Simulation summary

## amorphous In-Ga-Zn oxide (In:Ga:Zn = 1:2:1), Zn atom (neighbours O at 2.05, 2.05, 2.06 and 2.37 Å; H at 1.68 Å; nearest metal Ga at 2.92 Å; 1.68 Å from the defect) at an O vacancy holding one H (charge 0; as H on metal; the missing O was bonded to 1 In, 1 Ga and 1 Zn; nearest metals Ga at 1.8 Å, Zn at 2.2 Å, In at 2.5 Å, Zn at 3.2 Å and Ga at 3.2 Å)
HSE06 on r2SCAN geometries results
remark: a learned potential made the glass; this form is never the stable one in HSE06
s-projected atomic spin population (PAW sphere): 0.009 electrons
p component of the local spin magnetization in the PAW sphere: 0.007 electrons
nd↑ − nd↓ in the atom's PAW sphere: 0.001 electrons